defect chalcopyrite HgAl2Se4 / PET-OMAD-S+D3(BJ) (machine-learned potential) / lattice thermal conductivity at 300 K, averaged over x, y and z 1.976 W/(m·K) / lattice thermal conductivity perpendicular to the c axis at 300 K 2.031 W/(m·K) / lattice contribution to the c-axis thermal conductivity at 300 K 1.865 W/(m·K) / mean κ_lat of the monoisotopic crystal at T = 300 K 1.994 W/(m·K)
ScAlN2 (R-3m), +1.6% biaxial strain in the (0001) plane / PET-OMAD-S+D3(BJ) (machine-learned potential) / lattice thermal conductivity at 300 K, averaged over x, y and z 23.25 W/(m·K) / lattice thermal conductivity perpendicular to the c axis at 300 K 23.17 W/(m·K) / lattice contribution to the c-axis thermal conductivity at 300 K 23.43 W/(m·K) / mean κ_lat of the monoisotopic crystal at T = 300 K 23.26 W/(m·K)
Be4TeSe3 (P-43m) / GGA-PBEsol / lattice thermal conductivity at 300 K, averaged over x, y and z 52.48 W/(m·K) / mean κ_lat of the monoisotopic crystal at T = 300 K 83.69 W/(m·K)
zinc-blende BeS (F-43m) / PET-MAD-S 1.6 (machine-learned potential) / lattice thermal conductivity at 300 K, averaged over x, y and z 162.9 W/(m·K) / mean κ_lat of the monoisotopic crystal at T = 300 K 177.0 W/(m·K)
GaInN2 (I-42d) / PET-OMat-S (machine-learned potential) / lattice thermal conductivity at 300 K, averaged over x, y and z 53.97 W/(m·K) / lattice thermal conductivity perpendicular to the c axis at 300 K 54.96 W/(m·K) / lattice contribution to the c-axis thermal conductivity at 300 K 51.99 W/(m·K) / mean κ_lat of the monoisotopic crystal at T = 300 K 57.04 W/(m·K)
zincblende MgS / PET-MAD-S 1.6 (machine-learned potential) / lattice thermal conductivity at 300 K, averaged over x, y and z 50.03 W/(m·K) / mean κ_lat of the monoisotopic crystal at T = 300 K 53.28 W/(m·K)
K2PdC2 (P-3m1) / GGA-PBEsol (remark: doubtful) / lattice thermal conductivity at 300 K, averaged over x, y and z 6.025 W/(m·K) / lattice contribution to the c-axis thermal conductivity at 300 K 14.40 W/(m·K) / mean κ_lat of the monoisotopic crystal at T = 300 K 6.175 W/(m·K)
β-ZrNCl, at 4.5 GPa / PET-OMat-S+D3(BJ) (machine-learned potential) / lattice thermal conductivity at 300 K, averaged over x, y and z 15.08 W/(m·K) / lattice thermal conductivity perpendicular to the c axis at 300 K 20.57 W/(m·K) / lattice contribution to the c-axis thermal conductivity at 300 K 4.107 W/(m·K) / mean κ_lat of the monoisotopic crystal at T = 300 K 16.17 W/(m·K)
CaBe2P2 (P-3m1) / PET-MAD-S 1.6 (machine-learned potential) / lattice thermal conductivity at 300 K, averaged over x, y and z 22.61 W/(m·K) / lattice thermal conductivity perpendicular to the c axis at 300 K 25.06 W/(m·K) / lattice contribution to the c-axis thermal conductivity at 300 K 17.71 W/(m·K) / mean κ_lat of the monoisotopic crystal at T = 300 K 23.34 W/(m·K)
O3-NaRhO2 / PET-OMat-S (machine-learned potential) / lattice thermal conductivity at 300 K, averaged over x, y and z 30.71 W/(m·K) / lattice thermal conductivity perpendicular to the c axis at 300 K 42.74 W/(m·K) / lattice contribution to the c-axis thermal conductivity at 300 K 6.636 W/(m·K) / mean κ_lat of the monoisotopic crystal at T = 300 K 30.74 W/(m·K)
Al2BAs3 (P3m1), +3.6% shear strain between [1-100] and [0001] / PET-MAD-S 1.6 (machine-learned potential) / lattice thermal conductivity at 300 K, averaged over x, y and z 44.47 W/(m·K) / lattice thermal conductivity perpendicular to the c axis at 300 K 45.76 W/(m·K) / lattice contribution to the c-axis thermal conductivity at 300 K 41.88 W/(m·K) / mean κ_lat of the monoisotopic crystal at T = 300 K 44.70 W/(m·K)
rutile ZnF2 / PET-OMAD-S (machine-learned potential) / lattice thermal conductivity at 300 K, averaged over x, y and z 7.210 W/(m·K) / lattice thermal conductivity perpendicular to the c axis at 300 K 6.398 W/(m·K) / lattice contribution to the c-axis thermal conductivity at 300 K 8.834 W/(m·K) / mean κ_lat of the monoisotopic crystal at T = 300 K 7.283 W/(m·K)